The reaction C=C + H2O → C(OH)-CH of one molecule with one C=C bond in hydrogen-containing amorphous carbon (36 at.% H, cell formula C96H54) (at one 1.34 Å bond picked as typical, with the attacked C bonded to 1 H and 2 C, and the double bond's other C to 1 H and 2 C at angles of 119° and 121° to the bond, in the product) was studied in r2SCAN+rVV10 (remark: the glass is a bond-switching model), where its distance from the attacked C to the double bond's other C equals 1.47 Å, its d(C–O) between the attacked atom and the O from the molecule equals 1.43 angstrom, its distance between the O of the molecule and the transferred H equals 2.40 angstrom and its distance from the double bond's other C to the transferred H equals 1.09 Å.